Computed values

1. Ta6CN5 (Amm2): HSE formation energy per atom -1.2 eV per atom
2. Fe3As2 (P-3m1): GGA-PBEsol magnetic moment 0.2 μB/atom
3. NaCsSeO4 (I-4): DSH calculated E_gap 9.3 eV
4. MgY3C (Pm-3m): HISS calculated E_gap 0.0 eV
5. YZrSb (P4/nmm): HSE B0 88 GPa
6. CsKWO2F4 (Cm), +1.5% biaxial strain in the (001) plane: r2SCAN+D3(BJ)-ATM average high-frequency dielectric constant 2.403, directionally averaged long-wavelength refractive index 1.550
7. ZnNi4AlP (P4/mmm): r2SCAN+rVV10 formation energy per atom -0.4 eV per atom
8. PtS (P42/mmc): PET-OMAD-S (machine-learned potential) (remark: without LO-TO splitting) ω_max(Γ) 460 cm^-1